CsOsBr6 in R-3m by MACE-MPA-0 (machine-learned potential) → lowest optical phonon frequency at Γ (imaginary shown as negative) -26.78 1/cm
L12 YPt3 in Pm-3m by r2SCAN → lowest optical phonon frequency at Γ (imaginary shown as negative) 118.6 1/cm
Ag5Zn3 in Cmmm by MACE-MPA-0 (machine-learned potential) → lowest optical phonon frequency at Γ (imaginary shown as negative) 33.40 1/cm
PbGe3 in P-4m2, at the lattice parameters of SnGe3 by LDA → lowest optical phonon frequency at Γ (imaginary shown as negative) 32.56 1/cm
CsRb3Zn2Sn2 in Pm by PET-OMAD-S (machine-learned potential) → lowest optical phonon frequency at Γ (imaginary shown as negative) 34.89 1/cm
Sn3SSeTe in Cm by MACE-MPA-0 (machine-learned potential) → lowest optical phonon frequency at Γ (imaginary shown as negative) 31.81 1/cm
CoIrAgAl3 in I4/mmm by PET-OMat-S (machine-learned potential) → lowest optical phonon frequency at Γ (imaginary shown as negative) 63.80 1/cm
Ba2SrSb2 in P-3m1 by r2SCAN → lowest optical phonon frequency at Γ (imaginary shown as negative) 59.71 1/cm
Mg4Nb2S9 in P63/m by MACE-MPA-0+D3(BJ) (machine-learned potential) → lowest optical phonon frequency at Γ (imaginary shown as negative) -151.0 1/cm
Ti2RuNi2Ga5 in P4/mmm by PBEsol → lowest optical phonon frequency at Γ (imaginary shown as negative) 70.00 1/cm
NbNi3 in P63/mmc by SevenNet-0 (machine-learned potential) → lowest optical phonon frequency at Γ (imaginary shown as negative) 92.34 1/cm
Ta2W4C3N3 in P3m1 by HSE06 → lowest optical phonon frequency at Γ (imaginary shown as negative) 72.66 1/cm
Ba2ZrPdO6 in Fm-3m by MACE-MPA-0 (machine-learned potential) → lowest optical phonon frequency at Γ (imaginary shown as negative) 92.77 1/cm
Ca3Ag3SbP2 in P-6, at the lattice parameters of Ca3Ag3AsP2 by PET-MAD-S 1.6 (machine-learned potential) → lowest optical phonon frequency at Γ (imaginary shown as negative) 73.52 1/cm
SrRhCl6 in R-3m by SevenNet-0 (machine-learned potential) → lowest optical phonon frequency at Γ (imaginary shown as negative) 28.76 1/cm
CdGe4Se5 in I4/mmm by r2SCAN → lowest optical phonon frequency at Γ (imaginary shown as negative) -111.5 1/cm
NbFeNi in Pma2 by PBEsol → lowest optical phonon frequency at Γ (imaginary shown as negative) 54.67 1/cm
Pb3Sn2ZnS6 in C2/m by PBEsol → lowest optical phonon frequency at Γ (imaginary shown as negative) -89.14 1/cm
ZnHfNbC in P2/m by MACE-MPA-0 (machine-learned potential) → lowest optical phonon frequency at Γ (imaginary shown as negative) 84.00 1/cm
V7Ir in Im-3m by HSE06 → lowest optical phonon frequency at Γ (imaginary shown as negative) 183.2 1/cm
CsCaP in P4/nmm by LDA → lowest optical phonon frequency at Γ (imaginary shown as negative) 51.16 1/cm
CrPd12 in Im-3 by PBEsol (remark: not the ground state) → lowest optical phonon frequency at Γ (imaginary shown as negative) 77.59 1/cm
Nb3VSe10 in Pm by PET-MAD-S 1.6+D3(BJ) (machine-learned potential) → lowest optical phonon frequency at Γ (imaginary shown as negative) 11.71 1/cm
Mn2Fe3Co3 in R-3m by PET-OMat-S (machine-learned potential) → lowest optical phonon frequency at Γ (imaginary shown as negative) 62.48 1/cm